Simulation summary

- Nb-Zn-Cu compound NbZnCu4 (F-43m): DFT-HSE06 mean atomic volume 13.3 Å³ per atom